Simulation summary

- wurtzite zinc telluride, temperature: 300 K: r²SCAN+rVV10 cutoff frequency for 50% of the phonon heat transport 33 cm⁻¹, cutoff frequency for 90% of the phonon heat transport 82 cm⁻¹
- defect chalcopyrite mercury selenogallate [I-4, no. 82], temperature: 600 K: r²SCAN+rVV10 cutoff frequency for 50% of the phonon heat transport 23 cm⁻¹, cutoff frequency for 90% of the phonon heat transport 71 cm⁻¹
- ZnMgS2 [Cm, no. 8], temperature: 300 K: r2SCAN meta-GGA cutoff frequency for 50% of the phonon heat transport 48 cm⁻¹, cutoff frequency for 90% of the phonon heat transport 125 cm⁻¹
- Ga5As3Se3 [Pmm2, no. 25], temperature: 300 K: r²SCAN+rVV10 cutoff frequency for 50% of the phonon heat transport 48 cm⁻¹, cutoff frequency for 90% of the phonon heat transport 103 cm⁻¹
- Hf2Mg2BaO7 [I4/mmm, no. 139], temperature: 300 K: r2SCAN meta-GGA cutoff frequency for 50% of the phonon heat transport 92 cm⁻¹, cutoff frequency for 90% of the phonon heat transport 362 cm⁻¹
- Cr4MgCuSe8 [F-43m, no. 216], temperature: 600 K: r2SCAN meta-GGA cutoff frequency for 50% of the phonon heat transport 38 cm⁻¹, cutoff frequency for 90% of the phonon heat transport 90 cm⁻¹
- half-Heusler PtScSb, temperature: 600 K: r2SCAN meta-GGA cutoff frequency for 50% of the phonon heat transport 53 cm⁻¹, cutoff frequency for 90% of the phonon heat transport 100 cm⁻¹
- α-stannous sulfide, temperature: 300 K: r²SCAN+rVV10 cutoff frequency for 50% of the phonon heat transport 49 cm⁻¹, cutoff frequency for 90% of the phonon heat transport 107 cm⁻¹
- Sc2P3N7 [P-421m], at 600 K: r2SCAN meta-GGA cutoff frequency for 50% of the phonon heat transport 92 cm⁻¹, cutoff frequency for 90% of the phonon heat transport 464 cm⁻¹
- NiMg6O8 [Fm-3m, no. 225], temperature: 300 K: r²SCAN+U cutoff frequency for 50% of the phonon heat transport 120 cm⁻¹, cutoff frequency for 90% of the phonon heat transport 352 cm⁻¹
- BiNa3O4 [P2/c, no. 13], temperature: 600 K: r2SCAN meta-GGA cutoff frequency for 50% of the phonon heat transport 52 cm⁻¹, cutoff frequency for 90% of the phonon heat transport 319 cm⁻¹
- SnN2 [Pa-3, no. 205], temperature: 300 K: r2SCAN meta-GGA cutoff frequency for 50% of the phonon heat transport 92 cm⁻¹, cutoff frequency for 90% of the phonon heat transport 204 cm⁻¹
- rhombohedral barium metatitanate, temperature: 600 K: r2SCAN meta-GGA cutoff frequency for 50% of the phonon heat transport 75 cm⁻¹, cutoff frequency for 90% of the phonon heat transport 358 cm⁻¹
- PtPdS2 [Pmna, no. 53], temperature: 300 K: r2SCAN meta-GGA cutoff frequency for 50% of the phonon heat transport 58 cm⁻¹, cutoff frequency for 90% of the phonon heat transport 112 cm⁻¹
- BaGeB2O6 [R-3, no. 148], temperature: 600 K: r2SCAN meta-GGA cutoff frequency for 50% of the phonon heat transport 63 cm⁻¹, cutoff frequency for 90% of the phonon heat transport 283 cm⁻¹
- TiLa2CaO6 [P2_1/c, no. 14], temperature: 300 K: r2SCAN meta-GGA cutoff frequency for 50% of the phonon heat transport 51 cm⁻¹, cutoff frequency for 90% of the phonon heat transport 202 cm⁻¹
- CrGaPt2O8 [Cmmm, no. 65], temperature: 600 K: r2SCAN meta-GGA cutoff frequency for 50% of the phonon heat transport 96 cm⁻¹, cutoff frequency for 90% of the phonon heat transport 212 cm⁻¹
- HfZnN2 [P3m1, no. 156], temperature: 600 K: r2SCAN meta-GGA cutoff frequency for 50% of the phonon heat transport 72 cm⁻¹, cutoff frequency for 90% of the phonon heat transport 183 cm⁻¹
- double perovskite AlNaK2H6, temperature: 300 K: r2SCAN meta-GGA cutoff frequency for 50% of the phonon heat transport 81 cm⁻¹, cutoff frequency for 90% of the phonon heat transport 185 cm⁻¹
- SmSF [P4/nmm, no. 129], temperature: 300 K: r2SCAN meta-GGA cutoff frequency for 50% of the phonon heat transport 67 cm⁻¹, cutoff frequency for 90% of the phonon heat transport 196 cm⁻¹
- HgZn3Se4 [Pmn21], at 300 K: r²SCAN+rVV10 cutoff frequency for 50% of the phonon heat transport 26 cm⁻¹, cutoff frequency for 90% of the phonon heat transport 100 cm⁻¹
- BaMg2S3 [Immm], at 600 K: r2SCAN meta-GGA cutoff frequency for 50% of the phonon heat transport 67 cm⁻¹, cutoff frequency for 90% of the phonon heat transport 252 cm⁻¹
- TiMgKCl6 [C2/c, no. 15], temperature: 300 K: r²SCAN+U+rVV10 cutoff frequency for 50% of the phonon heat transport 38 cm⁻¹, cutoff frequency for 90% of the phonon heat transport 130 cm⁻¹
- TiBaTeO6 [P-31c, no. 163], temperature: 300 K: r2SCAN meta-GGA cutoff frequency for 50% of the phonon heat transport 58 cm⁻¹, cutoff frequency for 90% of the phonon heat transport 179 cm⁻¹